crystal  symmetry  system  method  remark  defect formation energy [eV]
Ba2ZrPdO6  Fm-3m, cubic  neutral vacant O site, vs. pure elements, 40 atoms/cell  hybrid DFT (HSE06)  doubtful: it includes the strain energy of another functional's geometry  1.98
Al7P4As3  Cm  neutral Al vacancy (site 1 of 7), 42-atom cell, from the pure elements  r2SCAN+D3(BJ)-ATM  doubtful: it includes the strain energy of another functional's geometry  5.12